compound; space group; case; functional; remark; result
Si2N2O; Cmc21; sinoite structure, axes c < b < a, in tension along [100], other stresses relaxed; r2SCAN meta-GGA; -; "E_strain at tensile strain ε = 15% 235.6 meV per atom; E_strain at tensile strain ε = 17.5% 315.9 meV per atom; E_strain at tensile strain ε = 20% 405.6 meV per atom; E_strain at tensile strain ε = 22.5% 503.2 meV per atom; E_strain at tensile strain ε = 25% 607.8 meV per atom; E_strain at tensile strain ε = 27.5% 717.7 meV per atom"
AlN (aluminum nitride); #186; ordered alloy with boron at a site fraction x = 1/8 on the aluminum sublattice, B4 parent lattice, cell formula Al7BN8, cell symmetry P3m1, total charge 0, tensile axis [0001], uniaxial stress conditions; r2SCAN meta-GGA; the structure may change to another form before the highest stress; "E_strain at tensile strain ε = 14.4% 161.1 meV per atom; E_strain at tensile strain ε = 14.7% 166.5 meV per atom; E_strain at tensile strain ε = 15.3% 177.3 meV per atom; E_strain at tensile strain ε = 16.6% 200.4 meV per atom; E_strain at tensile strain ε = 17.8% 224.5 meV per atom; E_strain at tensile strain ε = 18.4% 237.0 meV per atom"
AlAs (aluminum arsenide); #216; under uniaxial tension along [211], all other stress components relaxed; r2SCAN meta-GGA; -; "E_strain at tensile strain ε = 15% 164.2 meV per atom; E_strain at tensile strain ε = 17.5% 214.3 meV per atom; E_strain at tensile strain ε = 20% 266.4 meV per atom; E_strain at tensile strain ε = 22.5% 317.7 meV per atom"